| formula | space group | theory | result |
|---|---|---|---|
| Al3CrS6 | R3 | r2SCAN meta-GGA | maximum phonon wavenumber 440 1/cm; highest zone-centre LO frequency 431 1/cm; phonon band center 269 1/cm; Debye temperature from the mean phonon frequency 516 K; widest phononic band gap 0 1/cm; zero-point energy 50.0 meV/atom |
| αII-vanadyl phosphate | - | r²SCAN+rVV10 | maximum phonon wavenumber 1179 1/cm; highest zone-centre LO frequency 1174 1/cm; phonon band center 507 1/cm; Debye temperature from the mean phonon frequency 972 K; widest phononic band gap 226 1/cm; zero-point energy 94.3 meV/atom |
| Ca5Te3O14 | Cmce | r2SCAN meta-GGA | maximum phonon wavenumber 835 1/cm |
| Gd3NbO7 | C2221 | r2SCAN meta-GGA | maximum phonon wavenumber 842 1/cm; highest zone-centre LO frequency 842 1/cm; phonon band center 314 1/cm; Debye temperature from the mean phonon frequency 603 K; widest phononic band gap 36 1/cm; zero-point energy 58.5 meV/atom |
| Ba2MnZn2As2O2 | I4/mmm | r2SCAN meta-GGA | maximum phonon wavenumber 444 1/cm; phonon band center 169 1/cm; Debye temperature from the mean phonon frequency 325 K; widest phononic band gap 0 1/cm; zero-point energy 31.5 meV/atom; isochoric specific heat capacity (298 K) 0.327 J/(g K) |
| CoNb4S8 | P63/mmc | r2SCAN meta-GGA | maximum phonon wavenumber 415 1/cm; phonon band center 257 1/cm; Debye temperature from the mean phonon frequency 493 K; widest phononic band gap 55 1/cm; zero-point energy 47.8 meV/atom; isochoric specific heat capacity (298 K) 0.411 J/(g K) |
| BiInSe3 | R3m | r²SCAN+rVV10 | maximum phonon wavenumber 199 1/cm; highest zone-centre LO frequency 199 1/cm; phonon band center 113 1/cm; Debye temperature from the mean phonon frequency 216 K; widest phononic band gap 0 1/cm; zero-point energy 20.9 meV/atom |
| h-lithium manganese borate | - | r²SCAN+U | maximum phonon wavenumber 1369 1/cm; highest zone-centre LO frequency 1367 1/cm; phonon band center 495 1/cm; Debye temperature from the mean phonon frequency 949 K; widest phononic band gap 267 1/cm; zero-point energy 92.0 meV/atom |